First-principles data

low-density amorphous InGaZnO4 (5.24 g/cm³) with one O atom replaced by Cl, threefold O site in the pristine host, with Ga at 1.82 Å, Zn at 1.90 Å and In at 2.11 Å
functional: DD-PBE0
remark: a learned potential made the glass; not checked against measurements; one site in one model
O-vacancy filling reaction energy vs. ½Cl2 (q_empty = 0, q_filled = +1, EF at CBM, favorable below zero): -1.32 eV
O-vacancy filling reaction energy vs. ½Cl2 (q_empty = +2, q_filled = +1, EF at CBM, favorable below zero): -3.27 eV